DFT results

Within DFT-r2SCAN, the Ga vacancy next to Te on the As site in zinc-blende GaAs (in the q = -2 charge state) is found to have a Bader charge of As (mean over 3 atoms 2.8 Å from the defect's centre) of -0.53 e, a Bader charge of Ga (mean over 3 atoms 3.2 Å from the defect's centre) of 0.64 e, a Bader charge of Ga (mean over 6 atoms 4.1 Å from the defect's centre) of 0.63 e, a Bader charge of Ga (one atom 4.8 Å from the defect's centre) of 0.64 e and a Bader charge of Ga (mean over 2 atoms 4.9 Å from the defect's centre) of 0.64 e.